Calculated properties

With HSE, we obtain for a Si atom (bonded to 4 O at 1.59 to 1.61 Å; 6.1 Å into the amorphous SiO2 from the interface) in a stack of SiO2 on Si(001) (model 3) (remark: one small model of the interface) a Si IAO charge (ground state) of 1.86 e.